{"formula": "tetragonal BaLaO4Sb", "sg": "I4mm, no. 107", "xc": "r²SCAN", "net moment [μB/atom]": 0.00}